Simulation summary

zinc blende ZnTe, Mn interstitial defect
functional: r2SCAN+rVV10 with HSE06 band edges
remark: a lower state may be missing; the guest may have taken a host atom's site; spin-orbit coupling matters here, and is left out; less sure for a partly filled d or f shell
trap level Et − Ev (2+/+): 0.89 eV
trap depth Ec − Et (2+/+): 1.44 eV
trap level Et − Ev (+/0): 1.41 eV
trap depth Ec − Et (+/0): 0.92 eV

HfZrO4 (Pc), complex formed by a La dopant on a Zr site and a W dopant on a Hf site, polar orthorhombic phase, Hf and Zr in alternate (001) planes, charge -3, spin 1, about C1 symmetry, nucleus: Zr with 7 O at 2.06 to 2.22 Å, 3.46 Å from the atom with the most spin
functional: PBEsol on HSE06 geometries
remark: not checked against measurements
⁹¹Zr nuclear quadrupole coupling constant (NQCC): 24.5 MHz

amorphous In-Ga-Zn-O (In:Ga:Zn = 2:3:1), Ga atom (bonded to 4 O; 2.63 Å from the defect) at interstitial H (charge +1; as a hydroxyl; nearest metals Ga at 2.6 Å, In at 2.7 Å, In at 2.7 Å, Zn at 3.2 Å and Ga at 3.2 Å)
functional: LAK on r2SCAN geometries
remark: such values missed their lab check; a learned potential made the glass; includes a lasting rearrangement of the glass
⁷¹Ga C_Q: 15.8 MHz

hexagonal MoTe2, Ti interstitial defect, dopant-favourable growth limit, μ_Ti − μ_Ti(elemental) = -1.79 eV
functional: r2SCAN+rVV10 with HSE06 band edges
remark: a lower state may be missing; not checked against measurements
formation energy at the VBM for charge state -2: 4.58 eV
midgap formation energy: 2.43 eV

gaseous OsI, name: osmium monoiodide
functional: G0W0@ωB97X-D3(BJ)//ωB97X-D3(BJ)
remark: not checked against measurements
EB of occupied level 13 (numbered from the HOMO, degenerate levels grouped): 20.7 eV

DEZ precursor on the otherwise clean NiO(100) surface, adsorbed without dissociation, 0.73/nm²
functional: r2SCAN+rVV10
remark: no Hubbard U
net charge of the adsorbed species by Bader partitioning: 0.06 e
vacuum energy level shift on adsorption: -0.07 eV
size of the Hirshfeld-partitioned spin moment on the adsorbed species: 0.01 Bohr magnetons

tetragonal BaTiO3, Cr interstitial defect
functional: DD-RSH-CAM
remark: the perfect host is probably unstable at 0 K
distance between Cr and its nearest neighbor O in the +1 charge state: 1.95 Å

β-Si3N4 (P63/m), complex formed by a B dopant on a Si site and a Ti dopant on a Si site, charge-state-specific ground-state geometry
functional: DD-r2SCAN
remark: not checked against measurements
V_rel (q = 0): 0.0 Å^3